Simulation summary

hexagonal Mg$_2$CoAl$_3$ (space group P6$_3$/mmc, No. 194), neutral magnesium vacancy (V$_{Mg}$), 36-atom supercell, referenced to the pure elements; r²SCAN-L (remark: doubtful: it includes the strain energy of another functional's geometry); E$_{form}$ 1.60 eV
monoclinic LaPd$_8$Cu$_4$ (space group C2/m, No. 12), neutral palladium vacancy (V$_{Pd}$) (14-fold site), 26-atom supercell, referenced to the pure elements; PET-OMat-S (machine-learned potential); E$_{form}$ 1.27 eV
orthorhombic Ti$_3$NbGe$_8$ (space group C222, No. 21), neutral germanium vacancy (V$_{Ge}$) (next to 5 Ge, 1 Nb and 4 Ti), 24-atom supercell, referenced to the pure elements; HSE (remark: doubtful: it includes the strain energy of another functional's geometry); E$_{form}$ 1.75 eV
rhombohedral In$_3$Ga$_2$Al$_2$P$_7$ (space group R3m, No. 160), neutral indium antisite on the gallium site (In$_{Ga}$) (site 2 of 2), 42-atom supercell, referenced to the pure elements; r²SCAN+D3(BJ)-ATM (remark: doubtful: it includes the strain energy of another functional's geometry); E$_{form}$ 0.16 eV
hexagonal YPtPdIn (space group P6$_3$mc, No. 186), neutral platinum vacancy (V$_{Pt}$), 32-atom supercell, referenced to the pure elements; optB88-vdW (remark: doubtful: it includes the strain energy of another functional's geometry); E$_{form}$ 1.99 eV
Ag4Al3 (space group R3), neutral Ag-on-Al antisite, 28-atom cell, Ag-rich; HSE (remark: doubtful: it includes the strain energy of another functional's geometry); E$_{form}$ -0.39 eV
monoclinic ordered Hf$_{0.25}$Zr$_{0.75}$Se$_{0.25}$Te$_{1.75}$ (space group Pm, No. 6), neutral tellurium vacancy (V$_{Te}$) (site 5 of 7), 24-atom supercell, referenced to the pure elements; rVV10; E$_{form}$ 2.94 eV
monoclinic ordered Mg$_{0.4}$Cd$_{0.6}$Se$_{0.4}$Te$_{0.6}$ (space group Cm, No. 8), neutral lithium interstitial (Li$_{i}$), 30-atom supercell, referenced to the pure elements; PBEsol+D3(BJ) (remark: doubtful: it includes the strain energy of another functional's geometry); E$_{form}$ -0.01 eV
triclinic Hg$_2$Zn$_5$Se$_2$Te$_5$ (space group P1, No. 1), neutral mercury vacancy (V$_{Hg}$) (next to 1 Se and 3 Te), 28-atom supercell, referenced to the pure elements; r²SCAN; E$_{form}$ 1.57 eV
monoclinic La$_2$Ir$_2$Ni (space group C2/m, No. 12), neutral hydrogen interstitial (H$_{i}$), 30-atom supercell, referenced to the pure elements; r²SCAN-L (remark: doubtful: it includes the strain energy of another functional's geometry); E$_{form}$ -0.14 eV
tetragonal Ti$_4$CoPd (space group P4/mmm, No. 123), neutral cobalt vacancy (V$_{Co}$), 24-atom supercell, referenced to the pure elements; GGA-PBEsol; E$_{form}$ 1.79 eV
rhombohedral BaAu$_2$In (space group R$\bar{3}$m, No. 166), neutral interstitial indium (In$_{i}$), 32-atom supercell, referenced to the pure elements; MS1 (remark: doubtful: it includes the strain energy of another functional's geometry); E$_{form}$ 0.71 eV